When CS14 [R-3m, no. 166] (-1.5% equibiaxial strain in (0001)) is calculated with HSE06+D3 (remark: doubtful), the CBM effective mass is 0.66 m0.
When PbReF6 [R-3m, no. 166] is calculated with TM, the CBM effective mass is 2.04 m0.
When KNbO3 [Pm-3m, no. 221] (at p = 8 GPa) is calculated with MVS, the CBM effective mass is 0.41 m0.
When scheelite SrWO4 [I41/a, no. 88] is calculated with rMGGAC, the CBM effective mass is 3.32 m0.
We ran rev-vdW-DF2 on SnH8 [I-4m2, no. 119] (at p = 1 GPa) and found that its CBM effective mass is 0.52 m0.
When C6H5IN2 [P-1, no. 2] (at p = 4 GPa) is calculated with EV93 (remark: doubtful), the CBM effective mass is 1.62 m0.
When YGe2TaO8 [I-4m2, no. 119] (uniaxial [001] strain of +4.5%) is calculated with LAK, the CBM effective mass is 1.72 m0.
We ran r²SCAN on pseudowollastonite-type SrSiO3 (uniaxially strained by +2.4% along [010], zero transverse strain) and found that its CBM effective mass is 0.47 m0.
When TiSHCl [R3m, no. 160] (-0.8% equibiaxial strain in (0001)) is calculated with HSE06+D3, the CBM effective mass is 1.50 m0.
We ran vdW-DF3-opt1 on Ag3P11 [Cm, no. 8] (at p = 3 GPa) and found that its CBM effective mass is 0.48 m0.
When LaTaO4 [Cmc21] is calculated with r²SCAN, the CBM effective mass is 1.52 m0.
When KYIn2Cl6 [R3, no. 146] is calculated with PBEsol (remark: doubtful), the CBM effective mass is 1.08 m0.
When Li3SbO4 [P-43n, no. 218] is calculated with r²SCAN, the CBM effective mass is 0.54 m0.
We ran r²SCAN+rVV10 on PbLaFeSnO6 [Pc] (remark: not the ground state) and found that its CBM effective mass is 1.55 m0.
When HgMg2Zn2SeTe4 [Cm] is calculated with PBEsol (remark: doubtful: the gap is so narrow that the bands may be inverted), the CBM effective mass is 0.06 m0.
When Rb2SrSn2Te4 [C2/m, no. 12] is calculated with LAK, the CBM effective mass is 0.26 m0.